Formula	Symmetry	Case	Method	Remark	Result
SiI3N(C(CH3)(NCH(CH3)2))(CH(CH3)2) adsorbed on the mixed Co/Si termination of CoSi(100)	-	-	detailed balance with unit sticking on optB88-vdW//rev-vdW-DF2	the same calculation in rev-vdW-DF2 missed its lab check on binding energies; an adsorbate has partly split; a lower, chelated state may have been missed	log10 of the desorption rate constant in s⁻¹ (200 °C) -8.8; log10 of the desorption rate constant in s⁻¹ (300 °C) -4.0; log10 of the desorption rate constant in s⁻¹ (400 °C) -0.7
hydroxylated monoclinic HfO2(001) surface with a bridging OH density of 7.6 nm⁻²	-	reaction O-Hf(C5H5)(NMe2)2* + H2O → O-Hf(C5H5)(NMe2)(OH)* + HNMe2 (co-reactant's ligand exchange; following O-H* + HfCp(NMe2)3 → O-Hf(C5H5)(NMe2)2* + HNMe2; the grafted Hf is bonded to two O and one OH of the surface), slab model with a 1.06 nm² lateral cell	ωB97M-V//r²SCAN+rVV10	not checked against measurements	adsorption energy before reaction (negative if bound) -0.95 eV; reaction energy (from the separated reactants to the separated products) -0.38 eV; reaction energy (from the separated reactants to the separated products, at the best site found) -1.20 eV; reaction energy (from the separated reactants to the adsorbed products, before desorption) -1.29 eV; desorption energy of the gaseous product 0.91 eV
gas-phase dissociation CoH(chd)⁻ → CoH⁻ + chd	-	chd: 1,3-cyclohexadiene	ωB97M-V//ωB97X-D3(BJ)	not checked against measurements; a ground state's spin is unsure	dissociation energy at 0 K 1.60 eV
the reaction Si2H6* → 2 SiH3* on Si-terminated C49-TiSi2(021) (axes a < c < b)	-	-	optB88-vdW//rev-vdW-DF2	the same calculation in rev-vdW-DF2 missed its lab check; the path may rise further; only an estimate, as no saddle converged; further bonds break past the saddle	activation barrier from the adsorbed reactant 0.17 eV; energy of the transition state relative to the gas-phase reactant -0.22 eV
LuSi	Cmcm	r2SCAN structure, axes c < a < b	HSE06 + Boltzmann transport with a constant mean free path	the same calculation in r2SCAN missed its lab check; so anisotropic that a polycrystal's value can lie far from the mean	apparent carrier density from the size of the mean Hall coefficient at 295 K 12.9 ×10²² cm⁻³; Hall mobility at 295 K per nm of mean free path 0.301 cm²/(V s)
diamond cubic Si	Fd-3m	Au on Si's site next to interstitial C, charge 0, spin 3/2, about Cs symmetry, nucleus: Au with 5 Si at 2.48 to 2.64 Å, part of the defect, 3.57 Å from the atom with the most spin	HSE	transition-metal guests' couplings missed their lab check; a state with opposed spins is lower; the ground state is unsure; the orbital term is left out, and may be large	principal ¹⁹⁷Au hyperfine value (smallest in size) -6.95 MHz; principal ¹⁹⁷Au hyperfine value (middle in size) -9.10 MHz; principal ¹⁹⁷Au hyperfine value (largest in size) -25.6 MHz; core-polarization part of the isotropic ¹⁹⁷Au hyperfine coupling -1.34 MHz
I in place of one Ru atom in the top plane of the stepped Ru(10-15) surface	-	I relaxes off the site	rev-vdW-DF2	-	height of I above the clean surface's top atoms 1.15 Å; displacement of I from the lattice site 1.34 Å; distance from I to the nearest Ru 2.79 Å; Bader charge of I -0.20 e; largest displacement of a host atom 0.10 Å
gas-phase ion-pair formation e⁻ + SnCl4(OMe2) → SnCl4⁻ + Me2O⁺ + e⁻	-	-	r²SCAN-D4//ωB97X-D3(BJ)	not checked against measurements	thermochemical threshold energy at 0 K 7.26 eV